Calculated properties

## hydroxylated monoclinic HfO2(-111), with 2.3 terminal OH and 2.3 bridging OH per nm², MoCl5 adsorbed on a full inhibitor layer of aniline (bound by aniline + OH* → C6H6N* + H2O; 4.6 per nm²), 1.31 nm² cell
transition-state theory on optB88-vdW//r²SCAN+rVV10 results
remark: not checked against measurements; with estimated vibrations
activation energy for molecular desorption from the Arrhenius equation at 400 °C: 0.60 eV
lg(k_des/s⁻¹), molecular desorption, T = 250 °C: 10.7
lg(k_des/s⁻¹), molecular desorption, T = 400 °C: 12.0
lg(k_des/s⁻¹), molecular desorption, T = 550 °C: 12.8

## W(110) (clean surface), MoOF4 adsorbed on a full inhibitor layer of aniline (bound by aniline → C6H6N* + ½ H2; 2.7 per nm²), less one molecule per cell,, supercell area of 1.48 nm²
transition-state theory on r²SCAN+rVV10 results
remark: not checked against measurements; with estimated vibrations
activation energy for molecular desorption from the Arrhenius equation at 400 °C: 4.39 eV
log10 of the frequency factor for molecular desorption in s⁻¹ at 400 °C: 18.5
lg(k_des/s⁻¹), molecular desorption, T = 250 °C: -23.9
lg(k_des/s⁻¹), molecular desorption, T = 400 °C: -14.4
lg(k_des/s⁻¹), molecular desorption, T = 550 °C: -8.4

## amorphous SiO2 with 4.1 F per nm², tetrakis(ethylmethylamido)hafnium adsorbed, 1.45 nm² cell
transition-state theory on ωB97M-V//r²SCAN+rVV10 results
remark: not checked against measurements; one patch of a glass that a learned potential made; the slab has a lower form
activation energy for molecular desorption from the Arrhenius equation at 250 °C: 1.24 eV
lg(k_des/s⁻¹), molecular desorption, T = 150 °C: 7.0
lg(k_des/s⁻¹), molecular desorption, T = 250 °C: 9.8
lg(k_des/s⁻¹), molecular desorption, T = 350 °C: 11.7
lg(k_des/s⁻¹), molecular desorption, T = 450 °C: 13.0

## bare Cu(110), HfCl4 adsorbed on a full inhibitor layer of aniline (bound by aniline → C6H6N* + ½ H2; 3.7 per nm²), 1.08 nm² cell
transition-state theory on r²SCAN+rVV10 results
remark: not checked against measurements; with estimated vibrations
activation energy for molecular desorption from the Arrhenius equation at 250 °C: 0.63 eV
log10 of the frequency factor for molecular desorption in s⁻¹ at 250 °C: 17.3
lg(k_des/s⁻¹), molecular desorption, T = 150 °C: 9.8
lg(k_des/s⁻¹), molecular desorption, T = 250 °C: 11.3
lg(k_des/s⁻¹), molecular desorption, T = 350 °C: 12.2

## Ru(0001) (clean surface), bis(ethylcyclopentadienyl)ruthenium adsorbed on a full inhibitor layer of (3-aminopropyl)triethoxysilane (bound by APTES → SiC9H22NO3* + ½ H2; 1.3 per nm²), less one molecule per cell,, supercell area of 1.57 nm²
transition-state theory on rev-vdW-DF2//r²SCAN+rVV10 results
remark: not checked against measurements; with estimated vibrations
activation energy for molecular desorption from the Arrhenius equation at 250 °C: 1.67 eV
lg(k_des/s⁻¹), molecular desorption, T = 150 °C: -1.4
lg(k_des/s⁻¹), molecular desorption, T = 250 °C: 2.4
lg(k_des/s⁻¹), molecular desorption, T = 350 °C: 5.0

## bare TiN(100), tricarbonyl(trimethylenemethane)ruthenium adsorbed on a full inhibitor layer of 1,3-dimethylimidazol-2-ylidene (bound by IMe → C5H7N2* + ½ H2; 3.4 per nm²), less one molecule per cell,, 1.78 nm² cell
transition-state theory on r²SCAN+rVV10 results
remark: not checked against measurements; with estimated vibrations
activation energy for molecular desorption from the Arrhenius equation at 250 °C: 0.71 eV
log10 of the frequency factor for molecular desorption in s⁻¹ at 250 °C: 17.6
lg(k_des/s⁻¹), molecular desorption, T = 150 °C: 9.1
lg(k_des/s⁻¹), molecular desorption, T = 250 °C: 10.7
lg(k_des/s⁻¹), molecular desorption, T = 350 °C: 11.8